crystal & symmetry & system & functional & remark & result & measured \\
\hline
Sr$_{6}$SeTe$_{5}$ & C2/m, monoclinic & - & PBEsol & - & lowest zone-center optical phonon frequency (negative if imaginary) 61.76 cm-1; ⟨ε$_{∞}$⟩ 6.101; orientation-averaged phonon thermal conductivity at 300 K 5.154 W/mK; Tr(κ$_{L}$)/3 at 300 K with zero isotopic mass variance 5.250 W/mK; zero-frequency electronic refractive index (directional average) 2.470 & - \\
yttrium oxide Y$_{2}$O$_{3}$ & Pbcn, orthorhombic & at 20 GPa & PBEsol & - & lowest zone-center optical phonon frequency (negative if imaginary) 77.12 cm-1; ⟨ε$_{∞}$⟩ 4.450; zero-frequency electronic refractive index (directional average) 2.109 & Y2O3 (Ia-3) at ambient pressure: electronic permittivity = 3.7 (from n squared), refractive index = 1.92 (mean index) \\
Li$_{3}$H$_{3}$N$_{2}$ & Pm, monoclinic & - & PBEsol & - & lowest zone-center optical phonon frequency (negative if imaginary) -187.1 cm-1; ⟨ε$_{∞}$⟩ 3.429; zero-frequency electronic refractive index (directional average) 1.852 & - \\
FrCsAgAlCl$_{6}$ & F$\bar{4}$3m, cubic & - & PET-MAD-S 1.6 (machine-learned potential) & - & lowest zone-center optical phonon frequency (negative if imaginary) 50.93 cm-1 & - \\
Ba$_{2}$Zn$_{2}$Al intermetallic & Immm, orthorhombic & keeping the Sr$_{2}$Zn$_{2}$Al lattice & PET-MAD-S 1.6 (machine-learned potential) & - & lowest zone-center optical phonon frequency (negative if imaginary) 60.63 cm-1 & - \\
TaNS & C2/m, monoclinic & - & HSE06 & - & lowest zone-center optical phonon frequency (negative if imaginary) 22.07 cm-1 & - \\
MgZr2Ga & P4/mmm & - & SG4 & - & lowest zone-center optical phonon frequency (negative if imaginary) 149.3 cm-1 & - \\
lutetium scandium gold oxide LuScAu$_{2}$O$_{6}$ & P2/m, monoclinic & - & r2SCAN & - & lowest zone-center optical phonon frequency (negative if imaginary) 54.48 cm-1 & - \\
magnesium tin oxide Mg$_{2}$SnO$_{4}$ & Pbam, orthorhombic & - & r2SCAN & - & lowest zone-center optical phonon frequency (negative if imaginary) 111.5 cm-1; orientation-averaged phonon thermal conductivity at 300 K 10.53 W/mK; Tr(κ$_{L}$)/3 at 300 K with zero isotopic mass variance 10.73 W/mK & - \\
Sr$_{2}$LaCu intermetallic & P4mm, tetragonal & - & PBEsol & - & lowest zone-center optical phonon frequency (negative if imaginary) 51.55 cm-1; basal-plane ρ$_{e}$-ph at 300 K 131.2 μΩ·cm; e-ph resistivity at 300 K (I ∥ c) 155.9 μΩ·cm; total EPC strength λ 0.765; 300 K electron mean free path 1.593 nm & - \\
indium gallium aluminum antimonide InGa$_{3}$Al$_{4}$Sb$_{8}$ & R3m, rhombohedral & - & PBEsol & - & lowest zone-center optical phonon frequency (negative if imaginary) 22.61 cm-1 & - \\
Se & P2$_{1}$, monoclinic & - & PET-MAD-S 1.6+D3(BJ) (machine-learned potential) & doubtful & lowest zone-center optical phonon frequency (negative if imaginary) 43.04 cm-1 & - \\
InGaAsP & P$\bar{4}$m2, tetragonal & -1.5% [001] uniaxial strain & r2SCAN & - & lowest zone-center optical phonon frequency (negative if imaginary) 52.30 cm-1 & - \\
molybdenum nitride MoN & P6$_{3}$/mmc, hexagonal & +2.4% (10$\bar{1}$0) biaxial strain, out-of-plane dimension fixed & r2SCAN & - & lowest zone-center optical phonon frequency (negative if imaginary) 94.52 cm-1 & - \\
Zn$_{2}$SiO$_{4}$ & I$\bar{4}$2m, tetragonal & - & PBEsol & - & lowest zone-center optical phonon frequency (negative if imaginary) 138.2 cm-1; ⟨ε$_{∞}$⟩ 3.258; zero-frequency electronic refractive index (directional average) 1.805; optical anisotropy Δn (n$_{e}$ − n$_{o}$) -0.007 & Zn2SiO4 (willemite, R-3): refractive index = 1.691 (at 589 nm); Zn2SiO4 (β): size of the birefringence = 0.009 (at 589 nm) \\
Ag2VPO6 & C2/m & - & PBEsol & - & lowest zone-center optical phonon frequency (negative if imaginary) 14.22 cm-1; ⟨ε$_{∞}$⟩ 5.341; zero-frequency electronic refractive index (directional average) 2.311 & - \\
D022 TaPd$_{3}$ & I4/mmm, tetragonal & +3% isotropic strain within the (001) plane & PBEsol & - & lowest zone-center optical phonon frequency (negative if imaginary) 114.1 cm-1 & - \\
Cu$_{2}$SiSe$_{3}$ & Imm2, orthorhombic & at 1 GPa & r2SCAN & - & lowest zone-center optical phonon frequency (negative if imaginary) 51.93 cm-1 & - \\
indium copper gallium oxide In$_{2}$CuGa$_{3}$O$_{6}$ & C2/m, monoclinic & +3% (001) biaxial strain, out-of-plane dimension fixed & MACE-MPA-0 (machine-learned potential) & - & lowest zone-center optical phonon frequency (negative if imaginary) 38.99 cm-1 & - \\
ZrTeHBr & R3m, rhombohedral & keeping the ZrTeHI lattice & SevenNet-0+D3(BJ) (machine-learned potential) & - & lowest zone-center optical phonon frequency (negative if imaginary) 61.65 cm-1 & - \\
Cd$_{2}$SeTe & Pmn2$_{1}$, orthorhombic & - & r2SCAN & - & lowest zone-center optical phonon frequency (negative if imaginary) 33.28 cm-1; orientation-averaged phonon thermal conductivity at 300 K 4.521 W/mK; Tr(κ$_{L}$)/3 at 300 K with zero isotopic mass variance 4.566 W/mK & - \\
potassium lithium arsenide KLi$_{2}$As & Pmmn, orthorhombic & - & PBEsol & - & lowest zone-center optical phonon frequency (negative if imaginary) 78.45 cm-1; orientation-averaged phonon thermal conductivity at 300 K 2.437 W/mK; Tr(κ$_{L}$)/3 at 300 K with zero isotopic mass variance 2.469 W/mK & - \\
Mg2Pt5Cu & I4/mmm & - & EAM (force field) & - & lowest zone-center optical phonon frequency (negative if imaginary) 21.81 cm-1 & - \\
SbNS$_{2}$F$_{6}$ & C2/m, monoclinic & - & HSE06+D3(BJ) & - & lowest zone-center optical phonon frequency (negative if imaginary) 41.97 cm-1 & - \\
Pt$_{3}$Au$_{2}$ intermetallic & R$\bar{3}$m, rhombohedral & under +4.5% shear between [11$\bar{2}$0] and [0001] & EAM (force field) & - & lowest zone-center optical phonon frequency (negative if imaginary) 32.33 cm-1 & - \\
LaIr & R-3m & - & HSE06 & - & lowest zone-center optical phonon frequency (negative if imaginary) 57.09 cm-1 & - \\
titanium niobium aluminum carbide TiNbAlC & P6$_{3}$mc, hexagonal & - & PET-OMAD-S (machine-learned potential) & - & lowest zone-center optical phonon frequency (negative if imaginary) 84.38 cm-1 & - \\
GaAlPSb & P3m1 & - & PBEsol & - & lowest zone-center optical phonon frequency (negative if imaginary) 60.33 cm-1; orientation-averaged phonon thermal conductivity at 300 K 25.76 W/mK; in-plane (⊥ c) lattice thermal conductivity at 300 K 28.72 W/mK; c-axis lattice thermal conductivity at 300 K 19.84 W/mK; Tr(κ$_{L}$)/3 at 300 K with zero isotopic mass variance 26.20 W/mK & - \\
CuTiF6 & Fm-3m & - & r2SCAN & doubtful & lowest zone-center optical phonon frequency (negative if imaginary) -1210 cm-1 & - \\
MgCuAl & Imma & at 5 GPa & PET-OMAD-S (machine-learned potential) & - & lowest zone-center optical phonon frequency (negative if imaginary) 83.70 cm-1 & - \\
lithium titanium oxide Li$_{2}$TiO$_{3}$ & Cmmm, orthorhombic & keeping the Li$_{2}$ZrO$_{3}$ lattice & WC & - & lowest zone-center optical phonon frequency (negative if imaginary) -353.4 cm-1 & - \\
Cu$_{5}$In intermetallic & C2/m, monoclinic & +1.5% isotropic strain within the (001) plane & PBEsol & - & lowest zone-center optical phonon frequency (negative if imaginary) 81.60 cm-1 & - \\